Calculated properties

Formula, Case, Theory, Remark, ⁶⁹Ga isotropic hyperfine coupling constant [MHz], Gallium-69 principal hyperfine value of least magnitude [MHz], Gallium-69 principal hyperfine parameter A of intermediate magnitude [MHz], ⁶⁹Ga hyperfine coupling Azz (largest-magnitude principal value) [MHz]
low-density amorphous structure of InGaZnO4 at 4.75 grams per cubic centimetre, "Ga atom (neighbours O at 1.81, 1.82 and 1.91 Å; nearest metal In at 3.10 Å; 1.69 Å from the defect) with the most spin in its sphere at an O vacancy (charge +1; the missing O was bonded to 2 In and 1 Ga; nearest metals Ga at 1.7 Å, In at 2.0 Å, In at 2.3 Å, Ga at 3.3 Å and Zn at 3.8 Å)", LAK on r²SCAN geometries, not checked against measurements; a learned potential made the glass; the isotropic part lacks core polarization; this form is never the stable one in HSE06, 914, 867, 871, 1004